Simulation summary

Within PBEsol, the barium strontium tin oxide BaSrSnO4 (space group Cmc2_1, orthorhombic) is found to have an avg. distance from Ba to its 8 NNs of 2.790 Å.